Formula	System	Method	Remark	²⁹Si isotropic hyperfine coupling constant [MHz]	b(²⁹Si) (A∥ = a + 2b) [MHz]
diamond cubic silicon	Al substitutional complexed with a B substitutional (Al_Si–B_Si), charge -1, spin 1/2, about C3v symmetry, nucleus: Si with 4 Si at 2.36 to 2.37 Å, 6.44 Å from the atom with the most spin, mean of 3 alike	r²SCAN on HSE06 geometries	probably depends on the cell's size; the isotropic part lacks core polarization	-3.70	-1.84